Computed values

| Formula | Space group | Theory | G [GPa] | Young's modulus E [GPa] |
|---|---|---|---|---|
| Gd3Y13O24 | P1 | r2SCAN meta-GGA | 65 | 169 |
| PtBe2 | Fddd | r2SCAN meta-GGA | 99.7 | 256 |
| YCuO3 | Pnma | r2SCAN+U+rVV10 | 69 | 180 |
| Bi2CdSe4 | R-3m | r2SCAN+D4 | 19 | 48 |
| Zr3Pd | Cmcm | r2SCAN meta-GGA | 31 | 86 |
| Bi2CoMnO6 | P21/c | r2SCAN+U | 64 | 160 |
| HfTi2TaN4 | I4/mmm | r2SCAN meta-GGA | 180 | 452 |
| AgMgBe2AlTe5 | C2 | r2SCAN+rVV10 | 22 | 59 |